Simulation summary

At the r2SCAN level, an indium atom occupying a niobium lattice site (InNb) (7-fold site) in Nb$_{3}$B$_{4}$ (space group C2/m) (site fraction 1/15) shows a DOS within ~0.4 eV of E$_{F}$ of 0.261 states/eV per atom.
According to MS0, a carbon atom occupying a nitrogen lattice site (CN) (site 2 of 3) in Cr$_{3}$N$_{2}$ (space group C2/m) (site fraction 1/18) has a DOS within ~0.4 eV of E$_{F}$ of 0.722 states/eV per atom.
At the r2SCAN level, beta-MnNi shows a DOS within ~0.4 eV of E$_{F}$ of 0.492 states/eV per atom, a spin polarisation in the vicinity of the Fermi level of -37.14 % and a maximum spin magnetic moment on a single atom of 3.855 Bohr magnetons.
According to MS1, a scandium atom occupying a hafnium lattice site (ScHf) (next to 6 Au and 4 Rh) in Au$_{3}$RhHf$_{2}$ (space group P4mm) (site fraction 1/8) has a DOS within ~0.4 eV of E$_{F}$ of 0.412 states/eV per atom.
According to rVV10, Br substituting for S in 1T-NbS2 (space group P-3m1) (1 in 18) has a DOS within ~0.4 eV of E$_{F}$ of 0.455 states/eV per atom.
According to HSE06+D3(BJ), a neutral vacancy on the titanium sublattice (VTi) (site 2 of 2) in ordered TiMoS$_{0.5}$Se$_{3.5}$ (space group P3m1) (36-atom simulation cell) (remark: doubtful: the cells may differ in a second way, such as a distortion that only some of them made, so their differences needn't come from the stated change) has a DOS within ~0.4 eV of E$_{F}$ of 0.185 states/eV per atom.
According to r2SCAN, a tungsten atom occupying a titanium lattice site (WTi) in TiZrGe (space group I4/mmm) (site fraction 1/10) has a DOS within ~0.4 eV of E$_{F}$ of 0.819 states/eV per atom.
At the PBEsol level, AlCoGe (space group P4/nmm) shows a DOS within ~0.4 eV of E$_{F}$ of 0.622 states/eV per atom.
At the PBEsol level, Zn substituting for Pd (site 3 of 3) in Co4Pd3Ni3 (space group P3m1) (11.1% Zn) shows a DOS within ~0.4 eV of E$_{F}$ of 1.124 states/eV per atom, a spin polarisation in the vicinity of the Fermi level of -64.18 % and a maximum spin magnetic moment on a single atom of 1.872 Bohr magnetons.
At the HLE17 level, neutral vanadium on the niobium site (site 2 of 2) in VWNb$_{2}$S$_{8}$ (space group Pmm2) (24-atom simulation cell) (remark: doubtful: the cells may be in different spin or electronic states, so their differences needn't come from the stated change) shows a DOS within ~0.4 eV of E$_{F}$ of 0.229 states/eV per atom and a total spin moment per cell of 5.812 Bohr magnetons.
At the r2SCAN level, an arsenic atom occupying a phosphorus lattice site (AsP) (next to 2 Pd and 2 Si) in PdSi$_{2}$P$_{3}$ (space group Imm2) (site fraction 1/15) shows a DOS within ~0.4 eV of E$_{F}$ of 0.136 states/eV per atom.
According to LDA, YbIn (space group Pm-3m) has a DOS within ~0.4 eV of E$_{F}$ of 4.772 states/eV per atom.
At the HSE06 level, a cadmium atom occupying an aluminum lattice site (CdAl) (next to 3 Ga, 2 Ge and 5 W) in Al$_{3}$GaW$_{3}$Ge$_{2}$ (space group C2) (site fraction 1/9) shows a DOS within ~0.4 eV of E$_{F}$ of 0.221 states/eV per atom.
According to r2SCAN, ordered Hf$_{0.875}$Ti$_{0.125}$C (space group C2/m) has a DOS within ~0.4 eV of E$_{F}$ of 0.127 states/eV per atom.
According to HSE06, a scandium atom occupying a tantalum lattice site (ScTa) in tantalum disilicide (space group P3$_{1}$12) (site fraction 1/9) has a DOS within ~0.4 eV of E$_{F}$ of 0.218 states/eV per atom.
According to HSE06, neutral titanium on the tantalum site (TiTa) in Mo$_{4}$NbTa$_{2}$Ti (space group R$\bar{3}$m) (32-atom simulation cell) has a DOS within ~0.4 eV of E$_{F}$ of 0.890 states/eV per atom.